[HSE06 (relaxed in HSE06)] F_i defect in amorphous Ga-Zn oxide, cation ratio Ga:Zn = 1:2, at a site where it rests at charge -1 as a fluoride ion, with F bonded to Zn at 2.04 Å, Zn at 2.11 Å, Zn at 2.14 Å, Fermi level at the conduction band minimum, against ½F2 (remark: a learned potential made the glass; not checked against measurements; one site in one model): E_f (q = -1) = -3.56 eV
[r²SCAN] interstitial O near the interface of amorphous Al2O3 on amorphous InGaZnO4, 6.0 Å into the amorphous InGaZnO4 from interface 2, bonded to 2 O at charge +2, bonded to 1 Ga + 3 In + 1 Zn at charge -2, Fermi level at the VBM of amorphous InGaZnO4, against O2 molecules (remark: one site in one model; not checked against measurements): E_f (q = -1) = 2.09 eV
[r²SCAN ΔSCF] ordered Hf0.5Zr0.5O2 (Pc, no. 7), complex formed by an O vacancy defect and Sr on the Hf site (VO–SrHf), polar orthorhombic phase, Hf and Zr in alternate (001) planes, charge -2, on the O site with 2 Hf at 2.04 to 2.13 Å and 1 Zr at 2.17 Å, atom: O with 2 Zr at 2.08 to 2.22 Å, 1 Hf at 2.12 Å and 1 Sr at 2.52 Å, 2.5 Å from the defect (remark: such values missed their lab check): O 1s XPS chemical shift vs. the equivalent site in the defect-free crystal = -0.79 eV, O 1s XPS chemical shift vs. the mean of all oxygen sites in the defect-free crystal = -0.56 eV, O 1s initial-state CLS vs. the equivalent site in defect-free bulk = -0.76 eV, core-hole screening component of the oxygen 1s XPS chemical shift vs. the same crystallographic site in the defect-free crystal = -0.03 eV
[r²SCAN+rVV10] Cl-terminated Si0.5Ge0.5(100)-(2×1) (one Cl per dimer atom), Al atom (in C2H6Al; bonded to 2 C, and to 2 Cl of the surface) of reacted AlMe3 (split into C2H6AlCl (with Cl from the slab, on Cl) and CH3 (on Si)), coverage 0.82 per nm² (remark: one random arrangement of the alloy; other products may be lower): shortest Al–C bond length = 1.94 Å, longest Al–C bond length = 1.95 Å, shortest Al(adsorbate)–Cl(surface) bond length = 2.20 Å, largest Al(adsorbate)–Cl(surface) bond distance = 2.41 Å, vertical offset Δz from the highest non-H atom of the pre-adsorption surface = 1.3 Å